transition-state theory on r2SCAN+rVV10 predicts that the reaction Si-O + H2S → Si-SH + H-O of one molecule with one Si-O bond in organosilicate glass (SiCOH) with one methyl group to each Si (modelled as Si22C22O33H66) (at one 1.61 Å bond picked as typical, with the attacked Si bonded to 3 O and 1 C, and the leaving O to 2 Si at an angle of 149° to the bond) (remark: not checked against measurements; the glass is a bond-switching model; rough, as the saddle's unstable mode wasn't resolved; a higher saddle may lie on the way; no tunnelling or back reaction) has a common logarithm of the preexponential factor A in s⁻¹ (T = 25 °C, zero-point contribution included) of 9.6, a log10 rate coefficient (s⁻¹, molecule already at the bond, 400 °C) of -6.6, a log10 of the rate in s⁻¹, normalized per bond, at the equilibrium gas loading for 1 bar and 400 °C of -9.7, a common logarithm of the preexponential factor A in s⁻¹ (T = 400 °C, zero-point contribution included) of 10.0, a log10 rate coefficient (s⁻¹, molecule already at the bond, 900 °C) of 0.7 and a log10 of the rate in s⁻¹, normalized per bond, at the equilibrium gas loading for 1 bar and 900 °C of -3.4. transition-state theory on r2SCAN+rVV10 gives the reaction Si-O + H2 → Si-H + H-O of one molecule with one Si-O bond in amorphous La2Si2O7 (at one 1.64 Å bond picked for a low product, with the attacked Si bonded to 4 O, and the leaving O to 1 Si and 2 La at angles of 96° and 108° to the bond) (remark: not checked against measurements; a learned potential made the glass; other bonds change too; the highest of 3 saddles; includes the molecule's move from another atom, where it may react more easily; a higher saddle may lie on the way; no tunnelling or back reaction) a common logarithm of the preexponential factor A in s⁻¹ (T = 25 °C, zero-point contribution included) of 13.5, a common logarithm of the preexponential factor A in s⁻¹ (T = 400 °C, zero-point contribution included) of 13.0 and a common logarithm of the preexponential factor A in s⁻¹ (T = 900 °C, zero-point contribution included) of 12.7. transition-state theory on r2SCAN+rVV10 predicts that the reaction Ge-Se + H2O → Ge-OH + H-Se of one molecule with one Ge-Se bond in GeSe2 in the amorphous state (at one 2.4 Å bond picked for a low product, with the attacked Ge bonded to 4 Se, and the leaving Se to 1 Se and 1 Ge at an angle of 108° to the bond) (remark: not checked against measurements; a learned potential made the glass; a higher saddle may lie on the way; no tunnelling or back reaction) has a common logarithm of the preexponential factor A in s⁻¹ (T = 900 °C, zero-point contribution included) of 11.8. transition-state theory on r2SCAN+rVV10 predicts that the reaction Ge-O + HCl → Ge-Cl + H-O of one molecule with one Ge-O bond in GeO2 in the amorphous state (at one 1.75 Å bond picked for a low transition state, with the attacked Ge bonded to 4 O, and the leaving O to 2 Ge at an angle of 128° to the bond) (remark: not checked against measurements; a learned potential made the glass; other bonds change too; the highest of 2 saddles; rough, as the saddle's unstable mode wasn't resolved; a higher saddle may lie on the way; no tunnelling or back reaction) has a common logarithm of the preexponential factor A in s⁻¹ (T = 900 °C, zero-point contribution included) of 10.8.